monoclinic GaAg3P2O8 (C2/m) by DFT-LDA → computed band gap 1.5 eV
In4GaAsSb4 (R3m) by rMS-RPBEl → computed band gap 0.0 eV
monoclinic InYBr6 (C2) by SCAN+rVV10 → formation energy -1.7 eV/atom
trigonal Ti3NbSb2P2 (P3m1) by PET-OMat-S (machine-learned potential) → lowest optical phonon at the zone centre (negative if imaginary) 92.19 cm⁻¹